First-principles data

r2SCAN on HSE06 geometries gives the Fe-vacancy pair (Fe<sub>Ga</sub>–V<sub>Ga</sub>) in GaN (charge -2, spin 3, about C1 symmetry, nucleus: Ga with 4 N at 1.93 to 1.95 Å, 3.21 Å from the atom with the most spin) (remark: the isotropic part lacks core polarization; in a test radical the isotropic part was over 25% off the all-electron value) an isotropic ⁶⁹Ga hyperfine coupling a of 7.01 MHz and an axial ⁶⁹Ga hyperfine coupling b (A∥ = a + 2b) of 0.66 MHz.
r2SCAN on HSE06 geometries gives Zn on Ga's site in β-Ga2O3 (space group C2/m) (charge +1, spin 1, on the Ga site with 4 O at a mean 1.84 Å, about Cs symmetry, nucleus: Ga with 4 O at 1.81 to 1.91 Å, 1.91 Å from the atom with the most spin, mean of 2 alike) (remark: the isotropic part lacks core polarization; in a test radical the isotropic part was over 25% off the all-electron value) an isotropic ⁶⁹Ga hyperfine coupling a of -32.5 MHz and an axial ⁶⁹Ga hyperfine coupling b (A∥ = a + 2b) of 0.53 MHz.
hybrid DFT (HSE06) predicts that Se on O's site in InGaZnO4 (space group P2/m) (Ga and Zn ordered in rows, charge +3, spin 1/2, on the O site with 1 Ga and 3 In at a mean 2.15 Å, about C1 symmetry, nucleus: Ga with 4 O at 1.81 to 1.93 Å and 1 Se at 2.63 Å, 2.63 Å from the atom with the most spin) (remark: this charge is never the stable one; the isotropic part lacks core polarization) has an isotropic ⁶⁹Ga hyperfine coupling a of -28.1 MHz and an axial ⁶⁹Ga hyperfine coupling b (A∥ = a + 2b) of 2.68 MHz.